DFT results

When Pt$_{\mathrm{Sn}}$ in tetragonal rutile SnO$_2$ (1/8 substitution) is calculated with r²SCAN, the cell parameter a is 4.739 Å, the length of lattice vector c is 3.208 Å, the average distance from the dopant site to its 6 nearest neighbors is 2.029 Å and the relative variation of the volume per atom is -1.148 %.
We ran TASK on the (010) surface of MgPb3S3Se in Cm (10.2 Å film) and found that its ionisation energy is 4.75 eV.